amorphous InGaZnO4 of low density (5.53 g/cm³), H atom (of a hydroxyl; nearest O at 1.000 and 1.62 Å; its O has Ga at 1.94 Å (which has 4 O), Zn at 1.98 Å (4 O)) at interstitial H (charge -1; as a hydroxyl; nearest metals Ga at 2.3 Å, Zn at 2.4 Å, Zn at 2.7 Å, Ga at 2.8 Å and In at 2.9 Å) | HSE06 on r²SCAN geometries (remark: such values missed their lab check, which had only other elements; a learned potential made the glass; metals trap two of the electrons, and in HSE06 such forms are almost never as stable as charge +1) | quadrupole coupling C_Q of ²H 0.190 MHz | field-gradient asymmetry η 0.17